| crystal | case | method | remark | thermodynamic threshold energy at 0 K [eV] |
|---|---|---|---|---|
| the gas-phase dissociative ionization e⁻ + GeCl(NMe2) → Ge(NMe2)⁺ + Cl + 2 e⁻ | - | r²SCAN-D4//ωB97X-D3(BJ) | not checked against measurements | 10.78 |
| dissociative electron attachment to gas-phase AuH producing Au⁻ and H | - | ωB97M-V//ωB97X-D3(BJ) | not checked against measurements | 1.08 |
| the gas-phase ion-pair formation e⁻ + TiCl(NH2)3 → Ti(NH2)3⁺ + Cl⁻ + e⁻ | - | PBE0-D3(BJ)//ωB97X-D3(BJ) | not checked against measurements | 7.31 |
| SeCl⁺ + NCO + 2e⁻ channel in electron ionization of gas-phase SeCl(NCO) | - | B2GP-PLYP-D3(BJ)//ωB97X-D3(BJ) | not checked against measurements | 11.82 |
| dissociative (e,2e) reaction of gas-phase CoI(CO)2 leading to neutral Co(CO)2 and the I⁺ ion | - | PBE0-D3(BJ)//ωB97X-D3(BJ) | not checked against measurements; the double hybrid and the other functionals disagree; includes a large, rough spin-orbit shift | 13.18 |
| dissociative attachment process e + SiBr3I → Br⁻ + SiBr2I in the gas phase | - | r²SCAN-D4//ωB97X-D3(BJ) | not checked against measurements | 0.26 |
| DEA reaction of an isolated Al(OH2) molecule yielding Al⁻ and neutral H2O | - | ωB97M-V//ωB97X-D3(BJ) | not checked against measurements; a structure keeps a stray imaginary mode; the neutral has a lower form | -0.01 |
| gas-phase dissociative ionization e⁻ + InH3(OMe2) → InH2(OMe2) + H⁺ + 2 e⁻ | - | PBE0-D3(BJ)//ωB97X-D3(BJ) | not checked against measurements | 16.64 |
| gas-phase ion-pair formation e⁻ + WO(OMe)2 → WO(OMe)⁻ + OCH3⁺ (rearranged) + e⁻ | - | r²SCAN-D4//ωB97X-D3(BJ) | not checked against measurements; a ground state's spin is unsure | 11.05 |
| F⁻ formation from gaseous CF3CH2CHF2 by electron-induced ion-pair dissociation, leaving CHF2CH2CF2⁺ | parent molecule: 1,1,1,3,3-pentafluoropropane | CCSD(T)//ωB97X-D3(BJ) | not checked against measurements | 10.08 |
| gas-phase DEA process e⁻ + Ta(SH) → Ta + SH⁻ | - | B2GP-PLYP-D3(BJ)//ωB97X-D3(BJ) | not checked against measurements; a ground state's spin is unsure; spin-contaminated; an atom's spin-orbit lowering may be too small | 1.10 |
| the gas-phase dissociative electron attachment e⁻ + RuH(PF3) → Ru(PF3) + H⁻ | - | CCSD(T)//ωB97X-D3(BJ) | not checked against measurements | 2.20 |